Calculated properties

With r²SCAN, we obtain for a disordered solid solution of ScTa$_{0.9}$Nb$_{0.1}$O$_4$ (space group P2/c) a mixing enthalpy of 0.0 meV atom⁻¹, a solid-solution interaction parameter W of -0.001 eV per shared site, a crystallographic density D$_x$ of 6.68 g/cm³ and a deviation from Vegard's law, (V − V$_{Vegard}$)/V$_{Vegard}$ of 0.0 %.

With r²SCAN, we obtain for a disordered solid solution of NiZn$_{0.267}$Al$_{0.733}$ (space group Pm$\bar{3}$m) a mixing enthalpy of -1.8 meV atom⁻¹, a solid-solution interaction parameter W of -0.019 eV per shared site, a net magnetic spin moment μ$_{spin}$ of 0.00 μ_B/atom, a crystallographic density D$_x$ of 6.81 g/cm³ and a deviation from Vegard's law, (V − V$_{Vegard}$)/V$_{Vegard}$ of 0.0 %.

With r2SCAN+rVV10, we obtain for a disordered solid solution of WSe$_{0.5}$Te$_{1.5}$ (space group P6$_3$/mmc) a mixing enthalpy of 13.3 meV atom⁻¹, a solid-solution interaction parameter W of 0.106 eV per shared site, a crystallographic density D$_x$ of 9.34 g/cm³ and a deviation from Vegard's law, (V − V$_{Vegard}$)/V$_{Vegard}$ of 0.9 %.

With r2SCAN+U, we obtain for a disordered solid solution of YAl$_{0.125}$Ti$_{0.875}$O$_3$ (space group Pnma) a mixing enthalpy of 6.7 meV atom⁻¹, a solid-solution interaction parameter W of 0.306 eV per shared site, a net magnetic spin moment μ$_{spin}$ of 0.17 μ_B/atom, a crystallographic density D$_x$ of 5.28 g/cm³ and a deviation from Vegard's law, (V − V$_{Vegard}$)/V$_{Vegard}$ of 0.3 %.

Calculations on a random alloy of Hf0.25Zr0.75B2 (space group P6/mmm) with r²SCAN yield a mixing enthalpy of 0.8 meV atom⁻¹, a solid-solution interaction parameter W of 0.014 eV per shared site, a crystallographic density D$_x$ of 7.32 g/cm³ and a deviation from Vegard's law, (V − V$_{Vegard}$)/V$_{Vegard}$ of 0.0 %.

Calculations on a random alloy of InV0.5P0.5O4 (space group Cmcm) with r²SCAN yield a mixing enthalpy of 7.8 meV atom⁻¹, a solid-solution interaction parameter W of 0.188 eV per shared site, a crystallographic density D$_x$ of 4.74 g/cm³ and a deviation from Vegard's law, (V − V$_{Vegard}$)/V$_{Vegard}$ of -0.1 %.

Calculations on a disordered solid solution of CoRhMnSn (space group Fm$\bar{3}$m) with r²SCAN yield a mixing enthalpy of -3.9 meV atom⁻¹, a solid-solution interaction parameter W of -0.031 eV per shared site, a net magnetic spin moment μ$_{spin}$ of 1.29 μ_B/atom, a crystallographic density D$_x$ of 9.69 g/cm³ and a deviation from Vegard's law, (V − V$_{Vegard}$)/V$_{Vegard}$ of 1.2 %.

With r²SCAN, we obtain for a disordered solid solution of Sc$_{0.5}$Co$_{0.5}$Pt$_3$ (space group Pm$\bar{3}$m) a mixing enthalpy of 22.7 meV atom⁻¹, a solid-solution interaction parameter W of 0.364 eV per shared site, a net magnetic spin moment μ$_{spin}$ of 0.39 μ_B/atom, a crystallographic density D$_x$ of 17.45 g/cm³ and a deviation from Vegard's law, (V − V$_{Vegard}$)/V$_{Vegard}$ of 0.3 %.

With r2SCAN+rVV10, we obtain for a disordered solid solution of BaAgSb$_{0.767}$P$_{0.233}$ (space group P6$_3$/mmc) a mixing enthalpy of 13.6 meV atom⁻¹, a solid-solution interaction parameter W of 0.228 eV per shared site, a crystallographic density D$_x$ of 6.40 g/cm³ and a deviation from Vegard's law, (V − V$_{Vegard}$)/V$_{Vegard}$ of 0.4 %.

Calculations on a disordered solid solution of GaS$_{0.364}$Te$_{0.636}$ (space group P6$_3$/mmc) with r2SCAN+rVV10 yield a mixing enthalpy of 31.9 meV atom⁻¹, a solid-solution interaction parameter W of 0.276 eV per shared site, a crystallographic density D$_x$ of 4.90 g/cm³ and a deviation from Vegard's law, (V − V$_{Vegard}$)/V$_{Vegard}$ of 2.0 %.

Calculations on a disordered solid solution of MgGe$_{0.125}$Si$_{0.875}$P$_2$ (space group I$\bar{4}$2d) with r²SCAN yield a mixing enthalpy of 0.3 meV atom⁻¹, a solid-solution interaction parameter W of 0.013 eV per shared site, a crystallographic density D$_x$ of 2.37 g/cm³ and a deviation from Vegard's law, (V − V$_{Vegard}$)/V$_{Vegard}$ of 0.0 %.

Calculations on a random alloy of SnSe0.375Te0.625 (space group Pnma) with r2SCAN+rVV10 yield a mixing enthalpy of 10.7 meV atom⁻¹, a solid-solution interaction parameter W of 0.091 eV per shared site, a crystallographic density D$_x$ of 6.21 g/cm³ and a deviation from Vegard's law, (V − V$_{Vegard}$)/V$_{Vegard}$ of 0.8 %.

Calculations on a disordered solid solution of Mn$_{3.75}$Ti$_{1.25}$Ge$_3$ (space group P6$_3$/mcm) with r²SCAN yield a mixing enthalpy of 8.1 meV atom⁻¹, a solid-solution interaction parameter W of 0.069 eV per shared site, a net magnetic spin moment μ$_{spin}$ of 1.46 μ_B/atom, a crystallographic density D$_x$ of 6.77 g/cm³ and a deviation from Vegard's law, (V − V$_{Vegard}$)/V$_{Vegard}$ of 2.4 %.

Calculations on a disordered solid solution of RuGe$_{0.25}$Si$_{0.75}$ (space group P2$_1$3) with r²SCAN yield a mixing enthalpy of 9.5 meV atom⁻¹, a solid-solution interaction parameter W of 0.101 eV per shared site, a crystallographic density D$_x$ of 8.73 g/cm³ and a deviation from Vegard's law, (V − V$_{Vegard}$)/V$_{Vegard}$ of 0.1 %.

Calculations on a random alloy of Cd0.5Zn0.5GeAs2 (space group I-42d) with r2SCAN+rVV10 yield a mixing enthalpy of 7.9 meV atom⁻¹, a solid-solution interaction parameter W of 0.126 eV per shared site, a crystallographic density D$_x$ of 5.48 g/cm³ and a deviation from Vegard's law, (V − V$_{Vegard}$)/V$_{Vegard}$ of 0.0 %.

With r²SCAN, we obtain for a disordered solid solution of Mn$_{0.5}$Fe$_{0.5}$B$_4$ (space group Pnnm) a mixing enthalpy of 3.4 meV atom⁻¹, a solid-solution interaction parameter W of 0.067 eV per shared site, a net magnetic spin moment μ$_{spin}$ of 0.00 μ_B/atom, a crystallographic density D$_x$ of 4.58 g/cm³ and a deviation from Vegard's law, (V − V$_{Vegard}$)/V$_{Vegard}$ of 0.0 %.

With r2SCAN+rVV10, we obtain for a random alloy of Cd0.75Zn0.25SnAs2 (space group I-42d) a mixing enthalpy of 4.5 meV atom⁻¹, a solid-solution interaction parameter W of 0.095 eV per shared site, a crystallographic density D$_x$ of 5.64 g/cm³ and a deviation from Vegard's law, (V − V$_{Vegard}$)/V$_{Vegard}$ of 0.0 %.

Calculations on a disordered solid solution of Nb$_{3.833}$Ti$_{1.167}$Te$_4$ (space group I4/m) with r²SCAN yield a mixing enthalpy of -10.4 meV atom⁻¹, a solid-solution interaction parameter W of -0.105 eV per shared site, a crystallographic density D$_x$ of 7.45 g/cm³ and a deviation from Vegard's law, (V − V$_{Vegard}$)/V$_{Vegard}$ of -3.7 %.

With r2SCAN+rVV10, we obtain for a random alloy of Pb0.875V0.125O (space group P4/nmm) a mixing enthalpy of 16.3 meV atom⁻¹, a solid-solution interaction parameter W of 0.299 eV per shared site, a crystallographic density D$_x$ of 8.79 g/cm³ and a deviation from Vegard's law, (V − V$_{Vegard}$)/V$_{Vegard}$ of 2.3 %.

With r2SCAN+rVV10, we obtain for a disordered solid solution of ZrSe$_{1.519}$Te$_{0.481}$ (space group P$\bar{3}$m1) a mixing enthalpy of 8.9 meV atom⁻¹, a solid-solution interaction parameter W of 0.073 eV per shared site, a crystallographic density D$_x$ of 5.53 g/cm³ and a deviation from Vegard's law, (V − V$_{Vegard}$)/V$_{Vegard}$ of 1.6 %.

Calculations on a random alloy of La0.75Mg0.25CoGe (space group P4/nmm) with r²SCAN yield a mixing enthalpy of 28.5 meV atom⁻¹, a solid-solution interaction parameter W of 0.456 eV per shared site, a crystallographic density D$_x$ of 6.71 g/cm³ and a deviation from Vegard's law, (V − V$_{Vegard}$)/V$_{Vegard}$ of 2.1 %.

Calculations on a disordered solid solution of AgInS$_{0.75}$Se$_{1.25}$ (space group I$\bar{4}$2d) with r2SCAN+rVV10 yield a mixing enthalpy of 2.3 meV atom⁻¹, a solid-solution interaction parameter W of 0.020 eV per shared site, a crystallographic density D$_x$ of 5.47 g/cm³ and a deviation from Vegard's law, (V − V$_{Vegard}$)/V$_{Vegard}$ of -0.3 %.

Calculations on a disordered solid solution of Mg$_{0.125}$Zn$_{0.875}$GeP$_2$ (space group I$\bar{4}$2d) with r²SCAN yield a mixing enthalpy of 4.9 meV atom⁻¹, a solid-solution interaction parameter W of 0.178 eV per shared site, a crystallographic density D$_x$ of 4.01 g/cm³ and a deviation from Vegard's law, (V − V$_{Vegard}$)/V$_{Vegard}$ of 0.0 %.

With r²SCAN, we obtain for a disordered solid solution of SrGe$_{0.5}$Nb$_{0.5}$O$_3$ (space group Pm$\bar{3}$m) a mixing enthalpy of 15.1 meV atom⁻¹, a solid-solution interaction parameter W of 0.303 eV per shared site, a net magnetic spin moment μ$_{spin}$ of 0.07 μ_B/atom, a crystallographic density D$_x$ of 5.88 g/cm³ and a deviation from Vegard's law, (V − V$_{Vegard}$)/V$_{Vegard}$ of 2.4 %.